formula & symmetry & case & method & remark & result \\
\hline
Zr$_5$Pb$_3$Sn & P6$_3$/mcm & - & LDA & - & mean density of states in a window of roughly ±0.4 eV centred on E$_F$ 0.637 states/eV per atom \\
HfZr3TiN5 & I4mm & - & MN15-L & - & mean density of states in a window of roughly ±0.4 eV centred on E$_F$ 0.339 states/eV per atom \\
Sc6IrSb2 & P31m & - & r²SCAN+SOC & - & mean density of states in a window of roughly ±0.4 eV centred on E$_F$ 1.009 states/eV per atom \\
Y$_5$IrRhO$_{12}$ & C2 & - & PBEsol & - & mean density of states in a window of roughly ±0.4 eV centred on E$_F$ 0.383 states/eV per atom; spin polarization ratio near the Fermi energy 2.74 %; Voigt–Reuss–Hill shear modulus 67.83 GPa; Young's modulus (Voigt–Reuss–Hill average) 178.4 GPa; highest spin magnetic moment among all atomic sites 0.603 μ_B; ΔH$_{mix}$ relative to Y$_5$Ir$_2$O$_{12}$ (C2/m) and Y$_5$Rh$_2$O$_{12}$ (C2/m) -10.04 meV per atom \\
Mg3IrAu2 & P4/mmm & In substituting for Mg (next to 4 Au, 4 Ir and 6 Mg), 1 in 12 & r2SCAN & doubtful: the k-mesh, or the interpolation on it, may be too coarse & mean density of states in a window of roughly ±0.4 eV centred on E$_F$ 0.258 states/eV per atom \\
TiPdGe & P31m & Ta$_{\mathrm{Ti}}$ center, 1 out of 9 & PBEsol & - & mean density of states in a window of roughly ±0.4 eV centred on E$_F$ 0.598 states/eV per atom \\
Y$_2$AgSn & P4/mmm & Pt$_{\mathrm{Ag}}$ center, with 25% platinum & r2SCAN & - & mean density of states in a window of roughly ±0.4 eV centred on E$_F$ 0.627 states/eV per atom \\
Pt$_6$PdSn & P4/mmm & neutral V$_{\mathrm{Sn}}$ center, 32 atoms/cell & r2SCAN & - & mean density of states in a window of roughly ±0.4 eV centred on E$_F$ 1.028 states/eV per atom \\
Ba$_3$Rh$_3$CuIr$_2$Sn$_6$ & F222 & - & r²SCAN+SOC & - & mean density of states in a window of roughly ±0.4 eV centred on E$_F$ 0.499 states/eV per atom \\
YAuBi$_2$ & C2/m & Pt$_{\mathrm{Au}}$ center, 1 out of 8 & HSE06 & - & mean density of states in a window of roughly ±0.4 eV centred on E$_F$ 0.348 states/eV per atom \\
CoNi$_3$Al$_4$ & Pmmm & Ag$_{\mathrm{Ni}}$ center (site 1 of 2), with 16.7% silver & PBEsol & - & mean density of states in a window of roughly ±0.4 eV centred on E$_F$ 0.465 states/eV per atom; spin polarization ratio near the Fermi energy -0.12 %; total spin magnetic moment of the cell 0.392 μ_B; highest spin magnetic moment among all atomic sites 0.227 μ_B \\
Zr$_6$NO & R-3 & S$_{\mathrm{N}}$ center, 1 out of 4 & HSE06 & - & mean density of states in a window of roughly ±0.4 eV centred on E$_F$ 0.384 states/eV per atom \\
Ti$_2$NbSn & Fm-3m & neutral V$_{\mathrm{Nb}}$ center, 32 atoms/cell & r²SCAN-L & - & mean density of states in a window of roughly ±0.4 eV centred on E$_F$ 0.796 states/eV per atom \\
SnTe$_2$ (tin ditelluride) & P4$_2$/nmc & - & LDA & doubtful: it relaxed to a cell whose proportions differ from the given one's by over 8% & mean density of states in a window of roughly ±0.4 eV centred on E$_F$ 0.326 states/eV per atom; Voigt–Reuss–Hill shear modulus 8.75 GPa; Young's modulus (Voigt–Reuss–Hill average) 24.17 GPa; second-order elastic constant C$_{11}$ 51.90 GPa; second-order elastic constant C$_{12}$ 27.67 GPa; second-order elastic constant C$_{13}$ 28.95 GPa \\
PtPd$_9$Au$_2$ & P4/mmm & In$_{\mathrm{Pd}}$ center (site 2 of 4), 1 out of 18 & r2SCAN & - & mean density of states in a window of roughly ±0.4 eV centred on E$_F$ 1.224 states/eV per atom \\
NbRh & P4/mmm & In substituting for Nb, 12.5% In & PBEsol & - & mean density of states in a window of roughly ±0.4 eV centred on E$_F$ 0.773 states/eV per atom \\
WMo$_2$C$_3$ & P-62m & neutral Mo$_{\mathrm{W}}$ center, 36 atoms/cell & HSE06 & - & mean density of states in a window of roughly ±0.4 eV centred on E$_F$ 0.154 states/eV per atom \\
RuCo$_2$Al$_3$ & P4/mmm & - & MGGAC & - & mean density of states in a window of roughly ±0.4 eV centred on E$_F$ 0.363 states/eV per atom \\
MgCu$_2$In & P6$_3$/mmc & Au$_{\mathrm{Cu}}$ center, 1 out of 12 & r²SCAN+rVV10 & - & mean density of states in a window of roughly ±0.4 eV centred on E$_F$ 0.263 states/eV per atom \\
Zr$_3$Zn$_4$Se & I4/mcm & S$_{\mathrm{Se}}$ center, 1 out of 4 & r²SCAN-L & - & mean density of states in a window of roughly ±0.4 eV centred on E$_F$ 0.498 states/eV per atom \\
AuSnSb & R3 & - & HSE06 & - & mean density of states in a window of roughly ±0.4 eV centred on E$_F$ 0.358 states/eV per atom \\
ScCoP & Pnma & - & HISS & - & mean density of states in a window of roughly ±0.4 eV centred on E$_F$ 0.456 states/eV per atom \\
Ta2NbMoSe8 & P-6m2 & - & optB88-vdW & - & mean density of states in a window of roughly ±0.4 eV centred on E$_F$ 0.545 states/eV per atom \\
Ca$_2$LaAlN & P2/m & Fe$_{\mathrm{Al}}$ center, 1 out of 6 & PBEsol & - & mean density of states in a window of roughly ±0.4 eV centred on E$_F$ 0.725 states/eV per atom; spin polarization ratio near the Fermi energy -12.04 %; total spin magnetic moment of the cell 1.192 μ_B; highest spin magnetic moment among all atomic sites 1.948 μ_B \\